Calculated properties

r2SCAN+rVV10 run on tetragonal P42/nmc ZrO2 co-doped with Gd on 12.5% of cation sites and F on 6.25% of anion sites, cell and ions relaxed to zero stress, single Zr28Gd4O60F4 SQS cell finished: ECN of F = 2.6, mean bond length at F sites = 2.202 Å
r2SCAN+rVV10 run on tetragonal (P42/nmc) Hf0.5Zr0.5O2 with N on 1.56% of the anion sites and F on 1.56% of the anion sites, cell and ions relaxed to zero stress, single Hf16Zr16O62NF SQS cell finished: ECN of F = 2.7, mean bond length at F sites = 2.227 Å, ECN of N = 3.9, mean bond length at N sites = 2.110 Å
r2SCAN+rVV10 run on non-polar orthorhombic (Pbcn) HfO2 with Al on 6.25% of the cation sites and F on 3.12% of the anion sites, stress-free, one quasi-random Hf30Al2O62F2 cell finished: ECN of F = 2.8, mean bond length at F sites = 2.193 Å
r2SCAN+rVV10 run on tetragonal (P42/nmc) ZrO2 with Y on 3.12% of the cation sites and F on 1.56% of the anion sites, stress-free, one quasi-random Zr31YO63F cell finished: ECN of F = 3.4, mean bond length at F sites = 2.274 Å
r2SCAN+rVV10 run on antipolar orthorhombic HfO2 (Pbca) with 3.12% of the cations replaced by Sc and 1.56% of the anions by F, cell and ions relaxed to zero stress, single Hf31ScO63F SQS cell finished: ECN of F = 2.9, mean bond length at F sites = 2.207 Å
r2SCAN+rVV10 run on tetragonal P42/nmc HfO2 co-doped with La on 6.25% of cation sites and F on 3.12% of anion sites, cell and ions relaxed to zero stress, single Hf30La2O62F2 SQS cell (remark: the tetragonal cell is distorted, and is tetragonal only on average) finished: ECN of F = 2.7, mean bond length at F sites = 2.202 Å
r2SCAN+rVV10 run on polar Pca2₁ phase of ZrO2 with 3.12 cat.% Sc and F on 1.56% of anion sites, cell and ions relaxed to zero stress, single Zr31ScO63F SQS cell finished: ECN of F = 2.9, mean bond length at F sites = 2.218 Å
r2SCAN+rVV10 run on monoclinic (P21/c) HfO2 with Sc on 6.25% of the cation sites and F on 3.12% of the anion sites, stress-free, one quasi-random Hf30Sc2O62F2 cell finished: ECN of F = 2.9, mean bond length at F sites = 2.176 Å
r2SCAN+rVV10 run on tetragonal (P42/nmc) ZrO2 with N on 3.12% of the anion sites and F on 3.12% of the anion sites, stress-free, Zr32O60N2F2 cell finished: ECN of F = 2.5, mean bond length at F sites = 2.214 Å
r2SCAN+rVV10 run on nonpolar orthorhombic Pbcn HfO2 co-doped with 12.5% Y on the cation sublattice and 6.25% F on the anion sublattice, cell and ions relaxed to zero stress, single Hf28Y4O60F4 SQS cell finished: ECN of F = 2.9, mean bond length at F sites = 2.218 Å
r2SCAN+rVV10 run on antipolar orthorhombic HfO2 (Pbca) with 12.5% of the cations replaced by La and 6.25% of the anions by F, cell and ions relaxed to zero stress, single Hf28La4O60F4 SQS cell finished: ECN of F = 2.6, mean bond length at F sites = 2.225 Å
r2SCAN+rVV10 run on monoclinic (P21/c) ZrO2 with Ga on 6.25% of the cation sites and F on 3.12% of the anion sites, stress-free, one quasi-random Zr30Ga2O62F2 cell finished: ECN of F = 3.0, mean bond length at F sites = 2.233 Å
r2SCAN+rVV10 run on monoclinic (P21/c) ZrO2 with Ga on 12.5% of the cation sites and F on 6.25% of the anion sites, stress-free, one quasi-random Zr28Ga4O60F4 cell finished: ECN of F = 2.5, mean bond length at F sites = 2.168 Å